Simulation summary

Within r2SCAN + spin-orbit coupling + Boltzmann transport with a constant mean free path, Sc2Pd (Fd-3m) (structure optimized with r2SCAN) (remark: not checked against measurements; it has a gap, or nearly one, in some functional, so may be no metal) is found to have a Δρ_⊥/ρ_0 (orbital, averaged over three axes, Bλ = 100 T·nm) of 1.3 %, a Δρ_⊥/ρ_0 (orbital, averaged over three axes, Bλ = 1000 T·nm) of 40 %, a longitudinal orbital magnetoresistance Δρ/ρ at Bℓ = 100 T nm, averaged over three axes of 0.63 % and a longitudinal orbital magnetoresistance Δρ/ρ at Bℓ = 1000 T nm, averaged over three axes of 13 %.
Within r2SCAN + spin-orbit coupling + Boltzmann transport with a constant mean free path, NiAs-type NbS (structure optimized with r2SCAN) (remark: not checked against measurements; the lattice has imaginary phonons at 295 K in one or more functionals) is found to have a Δρ_⊥/ρ_0 (orbital, averaged over three axes, Bλ = 100 T·nm) of 1.5 %, a Δρ_⊥/ρ_0 (orbital, averaged over three axes, Bλ = 1000 T·nm) of 37 %, a longitudinal orbital magnetoresistance Δρ/ρ at Bℓ = 100 T nm, averaged over three axes of 0.45 % and a longitudinal orbital magnetoresistance Δρ/ρ at Bℓ = 1000 T nm, averaged over three axes of 12 %.
KCu4As2 (R-3m) (structure optimized with r2SCAN) was studied in PBEsol + Boltzmann transport with a constant mean free path (remark: not checked against measurements), where its Δρ_⊥/ρ_0 (orbital, averaged over three axes, Bλ = 100 T·nm) equals 1.3 %, its Δρ_⊥/ρ_0 (orbital, averaged over three axes, Bλ = 1000 T·nm) equals 45 %, its longitudinal orbital magnetoresistance Δρ/ρ at Bℓ = 100 T nm, averaged over three axes equals 1.0 % and its longitudinal orbital magnetoresistance Δρ/ρ at Bℓ = 1000 T nm, averaged over three axes equals 14 %.
Hf2Ga (I4/mcm) (structure optimized with r2SCAN) was studied in LAK + Boltzmann transport with a constant mean free path (remark: not checked against measurements), where its Δρ_⊥/ρ_0 (orbital, averaged over three axes, Bλ = 100 T·nm) equals 1.8 %, its Δρ_⊥/ρ_0 (orbital, averaged over three axes, Bλ = 1000 T·nm) equals 36 %, its longitudinal orbital magnetoresistance Δρ/ρ at Bℓ = 100 T nm, averaged over three axes equals 0.85 % and its longitudinal orbital magnetoresistance Δρ/ρ at Bℓ = 1000 T nm, averaged over three axes equals 16 %.
Y2AlGe3 (Pnma) (relaxed using the r2SCAN functional, b the shortest axis and c the longest) was studied in r2SCAN + spin-orbit coupling + Boltzmann transport with a constant mean free path (remark: not checked against measurements), where its Δρ_⊥/ρ_0 (orbital, averaged over three axes, Bλ = 100 T·nm) equals 4.1 %, its Δρ_⊥/ρ_0 (orbital, averaged over three axes, Bλ = 1000 T·nm) equals 91 %, its longitudinal orbital magnetoresistance Δρ/ρ at Bℓ = 100 T nm, averaged over three axes equals 1.0 % and its longitudinal orbital magnetoresistance Δρ/ρ at Bℓ = 1000 T nm, averaged over three axes equals 15 %.
CaAu2 (Imma) (r2SCAN structure, axes a < b < c) was studied in HSE06 + Boltzmann transport with a constant mean free path (remark: not checked against measurements), where its Δρ_⊥/ρ_0 (orbital, averaged over three axes, Bλ = 100 T·nm) equals 2.6 %, its Δρ_⊥/ρ_0 (orbital, averaged over three axes, Bλ = 1000 T·nm) equals 49 %, its longitudinal orbital magnetoresistance Δρ/ρ at Bℓ = 100 T nm, averaged over three axes equals 1.5 % and its longitudinal orbital magnetoresistance Δρ/ρ at Bℓ = 1000 T nm, averaged over three axes equals 24 %.
Within r2SCAN + Boltzmann transport with a constant mean free path, FeB-type YNi (Pnma) (r2SCAN structure, axes b < c < a) (remark: not checked against measurements) is found to have a Δρ_⊥/ρ_0 (orbital, averaged over three axes, Bλ = 100 T·nm) of 1.1 %, a Δρ_⊥/ρ_0 (orbital, averaged over three axes, Bλ = 1000 T·nm) of 35 %, a longitudinal orbital magnetoresistance Δρ/ρ at Bℓ = 100 T nm, averaged over three axes of 0.74 % and a longitudinal orbital magnetoresistance Δρ/ρ at Bℓ = 1000 T nm, averaged over three axes of 19 %.
Within r2SCAN + Boltzmann transport with a constant mean free path, Ba2Pd (Pnma) (relaxed using the r2SCAN functional, b the shortest axis and c the longest) (remark: not checked against measurements) is found to have a Δρ_⊥/ρ_0 (orbital, averaged over three axes, Bλ = 100 T·nm) of 2.9 %, a Δρ_⊥/ρ_0 (orbital, averaged over three axes, Bλ = 1000 T·nm) of 65 %, a longitudinal orbital magnetoresistance Δρ/ρ at Bℓ = 100 T nm, averaged over three axes of 1.3 % and a longitudinal orbital magnetoresistance Δρ/ρ at Bℓ = 1000 T nm, averaged over three axes of 24 %.
Cu7Cd4As (Pnnm) (r2SCAN structure, axes c < a < b) was studied in PBEsol + Boltzmann transport with a constant mean free path (remark: not checked against measurements), where its Δρ_⊥/ρ_0 (orbital, averaged over three axes, Bλ = 100 T·nm) equals 6.4 %, its Δρ_⊥/ρ_0 (orbital, averaged over three axes, Bλ = 1000 T·nm) equals 130 %, its longitudinal orbital magnetoresistance Δρ/ρ at Bℓ = 100 T nm, averaged over three axes equals 3.4 % and its longitudinal orbital magnetoresistance Δρ/ρ at Bℓ = 1000 T nm, averaged over three axes equals 43 %.
K2Hg7 (P-3m1) (r2SCAN structure) was studied in PBEsol + Boltzmann transport with a constant mean free path (remark: not checked against measurements), where its Δρ_⊥/ρ_0 (orbital, averaged over three axes, Bλ = 100 T·nm) equals 3.1 %, its Δρ_⊥/ρ_0 (orbital, averaged over three axes, Bλ = 1000 T·nm) equals 68 %, its longitudinal orbital magnetoresistance Δρ/ρ at Bℓ = 100 T nm, averaged over three axes equals 1.3 % and its longitudinal orbital magnetoresistance Δρ/ρ at Bℓ = 1000 T nm, averaged over three axes equals 21 %.
ZrGe2 (Cmcm) (r2SCAN structure, axes c < a < b) was studied in r2SCAN + Boltzmann transport with a constant mean free path (remark: not checked against measurements), where its Δρ_⊥/ρ_0 (orbital, averaged over three axes, Bλ = 100 T·nm) equals 3.0 %, its Δρ_⊥/ρ_0 (orbital, averaged over three axes, Bλ = 1000 T·nm) equals 74 %, its longitudinal orbital magnetoresistance Δρ/ρ at Bℓ = 100 T nm, averaged over three axes equals 1.7 % and its longitudinal orbital magnetoresistance Δρ/ρ at Bℓ = 1000 T nm, averaged over three axes equals 38 %.
OsGe2 (C2/m) (r2SCAN structure, axes b < c < a) was studied in r2SCAN + spin-orbit coupling + Boltzmann transport with a constant mean free path (remark: not checked against measurements; its Fermi surface is small, so slight doping could change this greatly; it has a gap, or nearly one, in some functional, so may be no metal), where its Δρ_⊥/ρ_0 (orbital, averaged over three axes, Bλ = 100 T·nm) equals 3.0 %, its Δρ_⊥/ρ_0 (orbital, averaged over three axes, Bλ = 1000 T·nm) equals 140 %, its longitudinal orbital magnetoresistance Δρ/ρ at Bℓ = 100 T nm, averaged over three axes equals 0.68 % and its longitudinal orbital magnetoresistance Δρ/ρ at Bℓ = 1000 T nm, averaged over three axes equals 13 %.
TaRhP (Pnma) (r2SCAN structure, axes b < a < c) was studied in r2SCAN + spin-orbit coupling + Boltzmann transport with a constant mean free path (remark: not checked against measurements), where its Δρ_⊥/ρ_0 (orbital, averaged over three axes, Bλ = 100 T·nm) equals 3.2 %, its Δρ_⊥/ρ_0 (orbital, averaged over three axes, Bλ = 1000 T·nm) equals 71 %, its longitudinal orbital magnetoresistance Δρ/ρ at Bℓ = 100 T nm, averaged over three axes equals 1.5 % and its longitudinal orbital magnetoresistance Δρ/ρ at Bℓ = 1000 T nm, averaged over three axes equals 29 %.
Within LAK + Boltzmann transport with a constant mean free path, V2GaC (P6_3/mmc) (structure optimized with r2SCAN) (remark: not checked against measurements) is found to have a Δρ_⊥/ρ_0 (orbital, averaged over three axes, Bλ = 100 T·nm) of 0.98 %, a Δρ_⊥/ρ_0 (orbital, averaged over three axes, Bλ = 1000 T·nm) of 25 %, a longitudinal orbital magnetoresistance Δρ/ρ at Bℓ = 100 T nm, averaged over three axes of 0.47 % and a longitudinal orbital magnetoresistance Δρ/ρ at Bℓ = 1000 T nm, averaged over three axes of 11 %.
Within HSE06 + Boltzmann transport with a constant mean free path, AlTi4N3 (P63/mmc) (r2SCAN structure) (remark: not checked against measurements) is found to have a Δρ_⊥/ρ_0 (orbital, averaged over three axes, Bλ = 100 T·nm) of 4.9 %, a Δρ_⊥/ρ_0 (orbital, averaged over three axes, Bλ = 1000 T·nm) of 130 %, a longitudinal orbital magnetoresistance Δρ/ρ at Bℓ = 100 T nm, averaged over three axes of 1.2 % and a longitudinal orbital magnetoresistance Δρ/ρ at Bℓ = 1000 T nm, averaged over three axes of 21 %.
Within r2SCAN + spin-orbit coupling + Boltzmann transport with a constant mean free path, ZrAs (Fm-3m) (r2SCAN structure) (remark: not checked against measurements; the lattice has imaginary phonons at 295 K in one or more functionals) is found to have a Δρ_⊥/ρ_0 (orbital, averaged over three axes, Bλ = 100 T·nm) of 0.41 %, a Δρ_⊥/ρ_0 (orbital, averaged over three axes, Bλ = 1000 T·nm) of 12 %, a longitudinal orbital magnetoresistance Δρ/ρ at Bℓ = 100 T nm, averaged over three axes of 0.14 % and a longitudinal orbital magnetoresistance Δρ/ρ at Bℓ = 1000 T nm, averaged over three axes of 2.9 %.